Calculated properties

the elementary step Si3H8* → SiH3SiH2* + SiH3* over the Si termination of NbSi2(10-12) in the presence of preadsorbed chlorine (9.1 atoms/nm²) (simulation cell of 1.53 nm² in the surface plane) was studied in rev-vdW-DF2 (remark: this method missed its lab check on clean surfaces' barriers; the layer has a lower arrangement that the search missed; the surface itself rearranges; the layer rearranges into a higher form than its reference, and a lower one may exist; the search may have missed a lower arrangement of the layer; may include a further rebuilding of the surface; getting through the layer probably has a higher barrier; only an estimate, as no saddle converged), where its energy of the activated complex relative to the reactant in the gas phase equals 1.03 eV.